Computed values

Crystal & Space group & System & Functional & Work function [eV] \\
\hline
cubic AlPt3 & - & (211) face & r2SCAN & 5.0 \\
Ce-Ni-Al compound Ce2Ni4Al3 & Cmce & (010) face, without spin polarization & r2SCAN & 4.1 \\
Pt3Ga3Ge4 (platinum gallium germanide) & Im-3m & (211) face & r2SCAN & 4.4 \\
ScNb3C4 (scandium niobium carbide) & Cmmm & (201) face & r2SCAN & 3.6 \\
tin ditelluride (SnTe2) & P-3m1 & (12-31) face & rev-vdW-DF2 & 4.9 \\
Sn2LuCaBaSe & Pmmn & (001) face & r2SCAN+rVV10 & 1.5 \\
LuCo2B2 & I4/mmm & (103) surface, no spin & r2SCAN & 4.0 \\
Bi11Te10Se4Cl6 & R-3m & (0001) face & r2SCAN+rVV10 & 6.9 \\
Co8TaSe18 (cobalt tantalum selenide) & R-3m & (0001) face, without spin polarization & r2SCAN+rVV10 & 5.6 \\
TiTcSi & Pnma & (101) surface & r2SCAN & 4.2 \\
Pd2Cu3Hg2 & Cmcm & (010) surface & r2SCAN & 4.2 \\
LaScGe (lanthanum scandium germanide) & I4/mmm & (001) face & r2SCAN & 2.2 \\